Simulation summary

DFT (r2SCAN) run on 4H-SiC (P63mc), K on Si's site, 4H polytype, quasi-cubic (k) Si site, charge +1, 2 unpaired electrons finished: displacement of K from the lattice site = 0.01 Å